compound; symmetry; case; functional; remark; result
wurtzite-phase AlN in which 25% of the cations are replaced by magnesium and 25% by hafnium, with the substituents filling entire cation columns along the polar axis; -; fully relaxed Al24Mg12Hf12N48 supercell; r²SCAN; the same calculation in r2SCAN+rVV10 missed its lab check; "optical permittivity perpendicular to c 4.89; optical permittivity along c 5.22"
near-interface Ge dangling-bond defect backed by one Ge and two Si at SiO2 on relaxed Si0.25Ge0.75(001); -; 0.9 Å into the Si0.25Ge0.75 from interface 1, total charge 0, reaction: Ge-H + H2O → Ge-OH + H2; HISS; "one path at one site in one model; the reactants have a lower arrangement; not checked against measurements"; forward barrier 2.12 eV
FE-phase HfO2 (Pca21) with [La] = 6.25% of cation sites, compensating [V_O] = 1.56% of O sites and the dopants filling consecutive cation c-planes one by one; -; fully relaxed Hf30La2O63 supercell; r2SCAN+rVV10; not checked against measurements; "Hill bulk modulus 210 GPa; Hill shear modulus 109 GPa"
Al2O3 (amorphous, 7.2 surface OH per nm²); -; "surface O atom (bonded to H and Al, and to Mo of the adsorbate; 0.5 Å below the adsorbate-free surface's top heavy atom) beside intact adsorbed MoCl5, adsorbate coverage of 0.90 per nm²"; PBEsol ΔSCF on r2SCAN+rVV10 geometries; "its lab check passed, but had no case like this; one small patch, and a learned potential made the glass; the surface is metastable, as it has a lower form"; "core-level O 1s binding energy (from the vacuum level of the adsorbate-free surface, calibrated to one measured line) 537.28 eV; core-level O 1s binding-energy shift (relative to the substrate's own line) 1.24 eV"
bare GaAs(110); -; "band of the rock of CH3 bonded to Si (mixed with the antisymmetric Si-C stretch of CH3 bonded to Si; the 3rd highest in wavenumber of 3 such; 3 modes per cell) at the reacting site after the step SiMe3(NMe2) → SiMe3* + NMe2*, 1.4 nm² surface cell"; GGA-PBEsol; the product may have lower forms; harmonic wavenumber (intensity-weighted mean) 666 cm-1
cubic In2O3; -; Mg substitutional on In next to a Mo substitutional on In, charge +1, spin 1/2, on the In site with 6 O at a mean 2.18 Å and the In site with 6 O at a mean 2.19 Å, about C1 symmetry, nucleus: In with 6 O at 2.10 to 2.39 Å, 3.39 Å from the atom with the most spin; HSE; "rough, as it's sensitive to the k-mesh; the isotropic part lacks core polarization"; "principal ¹¹⁵In hyperfine value (smallest in size) 56.8 MHz; principal ¹¹⁵In hyperfine value (middle in size) 56.8 MHz; principal ¹¹⁵In hyperfine value (largest in size) 59.5 MHz"
baddeleyite-type HfO2; -; In substitutional on Hf next to the Cu interstitial, charge -1, spin 1/2, about C1 symmetry, nucleus: Hf with 7 O at 2.08 to 2.30 Å and 1 Cu at 2.58 Å, 2.58 Å from the atom with the most spin; r2SCAN on HSE06 geometries; "hardly checked against measurements for such a metal; this charge is never the stable one; the orbital term is left out, and may be large; the isotropic part lacks core polarization"; "isotropic ¹⁷⁷Hf hyperfine coupling a 32.2 MHz; axial ¹⁷⁷Hf hyperfine coupling b (A∥ = a + 2b) 7.97 MHz"
GaAlAs2 (P-4m2) with Si on 3.12% of the As sites (6.8×10²⁰ cm⁻³); -; ordered alloy, periodic array of neutral dopants, at the undoped r2SCAN lattice, no spin-orbit coupling; LAK on r2SCAN geometries; not checked against measurements; "band velocity relative to the undoped band's (corrected for the array's band folding, at the Fermi surface) 0.96; spectral weight kept by the unfolded band (at the Fermi surface) 87 %; share of the band on Si (at the Fermi surface) 6.9 %; share of the band on the replaced atom before doping (at the Fermi surface) 2.4 %"
wurtzite CdSe; -; Mn interstitial; HSE; this charge state isn't settled; distance from the Mn atom to its nearest neighbour, Se (charge +2) 2.60 Å
CoSi; #198; isolated 0.62 nm thick (110) slab, 12 atomic planes, Si termination top and bottom (termination plane 0.58 Å above the next Co/Si plane), top face covered by 3.7 Cl/nm² in an ordered layer; r²SCAN; magnetic here, unlike the bulk, perhaps spuriously; "relaxed interlayer spacing (layers 1 and 2 from the top) 0.457 Å; relaxed interlayer spacing (layers 2 and 3 from the top) 0.647 Å; relaxed interlayer spacing (layers 3 and 4 from the top) 0.240 Å"
OZn; -; Cu substitutional on Zn next to the Li interstitial, charge 0, Cs symmetry, local vibrational mode: the 7th highest of 7, mainly a stretch of Zn-Li, in a phonon gap; r²SCAN; its lab check passed, but had no case like this; "harmonic wavenumber 330 cm-1; harmonic wavenumber (⁶Li in place of ⁷Li at the defect's Li) 336 cm-1"
β-Si3N4(0001) slab covered with 6.0 F/nm² and 6.0 NH/nm²; -; "etch step (*N)2SiF2 + CHF3(g) → (*N)SiF3 + *N(CHF2) (CHF3 breaking the Si-N back bond; once the site has reacted with 1 HF; the site also has a dative bond to *NH2), cell area 1.50 nm²"; r2SCAN+rVV10; charges from the smooth valence density; "total Bader charge of the atoms that came from the gas (at the transition state) -0.22 e; total Bader charge of the atoms that came from the gas (with the products adsorbed) -0.54 e"